crystal & symmetry & system & functional & remark & specific surface energy [J m-2] \\
\hline
(211) MnFe$_3$ surface & Pm$\bar{3}$n & - & r2SCAN meta-GGA & - & 2.31 \\
Ba7Al4Ge9 & Fmm2 & (111) surface & r2SCAN meta-GGA & - & 0.59 \\
(110) CuGeON surface & Pmc2$_1$ & - & r²SCAN+rVV10 & - & 1.59 \\
tolovkite (IrSbS) & - & (100)-oriented surface & r²SCAN+rVV10 & - & 1.52 \\
(110) MgHgSe$_2$ surface & I$\bar{4}$2d & - & r2SCAN meta-GGA & - & 0.35 \\
(11$\bar{2}$2) hexagonal tantalum diboride surface & - & - & DFT (PBEsol) & - & 2.08 \\
(001) SrCaLaBiO$_6$ surface & P2$_1$ & - & r2SCAN meta-GGA & - & 1.09 \\
(02$\bar{2}$1) strontium orthogermanate surface & P$\bar{3}$m1 & - & r2SCAN meta-GGA & may be polar & 1.14 \\
(221) Ta$_3$Al surface & Cmcm & - & r2SCAN meta-GGA & - & 2.51 \\
(110) anti-K2NiF4-type Ca$_4$P$_2$O surface & - & - & r²SCAN+rVV10 & - & 0.92 \\
(0001) TlYS$_2$ surface & R$\bar{3}$m & - & r²SCAN+rVV10 & - & 0.32 \\
(20$\bar{1}$) As$_{16}$S$_{17}$ surface & P2 & - & r²SCAN+rVV10 & - & 0.17 \\
(100) tetragonal double perovskite Sr$_2$GaSbO$_6$ surface & - & - & r²SCAN+rVV10 & - & 1.62 \\
Ta8Ir & R-3 & (10-10) surface & r²SCAN+rVV10 & - & 2.98 \\
(01$\bar{1}$2) ThZr$_2$Co$_9$ surface & R$\bar{3}$m & - & r2SCAN meta-GGA & - & 2.11 \\
cryolite-type sodium hexafluorochromate(III) & - & (001)-oriented surface & r2SCAN meta-GGA & - & 0.57 \\